methylated amorphous SiO2 (a model of SiOCH), with 2.8 Si-CH3 and 1.4 OH per nm², carrying the product of O-H* + RuCp2 → O-Ru(C5H5)* + CpH, H2 adsorbed, at a gas pressure of 10 Pa, in a 1.45 nm² simulation cell by transition-state theory on r2SCAN+rVV10 (remark: not checked against measurements; one patch of a glass that a learned potential made; the slab may have a lower form) => log10 of the equilibrium fractional coverage by the intact molecule, ignoring reactions (250 °C) -6.2
cubic AlAs, O at an interstitial site, at the lowest point of the migration energy curve by GGA-PBEsol (remark: a rival form or path lies close; not checked against measurements) => relaxation volume (charge -2, Fermi level at the valence band top) 1.1 Å³, relaxation volume (charge -2, Fermi level at the conduction band bottom) 8.5 Å³
elementary step CH$_{3}$C(CH)C(CH$_{2}$)CH$_{2}$* + O* → CH$_{3}$C(C)C(CH$_{2}$)CH$_{2}$* + OH* on Ru(10$\bar{1}$5) by harmonic transition-state theory on RPBE//rev-vdW-DF2 => log10 of the forward rate constant in s⁻¹ (200 °C, per site at unit coverages) 1.5, log10 of the forward rate constant in s⁻¹ (300 °C, per site at unit coverages) 3.6, log10 of the forward rate constant in s⁻¹ (400 °C, per site at unit coverages) 5.0, log10 of the backward rate constant in s⁻¹ (300 °C, per site at unit coverages) 1.5
Pca2₁ HfO$_{2}$ with an uncompensated oxygen-vacancy concentration of 3.12% of the O sublattice, -2% biaxially strained (001) film, modeled with a cell of Hf$_{32}$O$_{62}$ by r2SCAN+rVV10 (remark: not checked against measurements) => theoretical band gap (counting any defect levels) 1.66 eV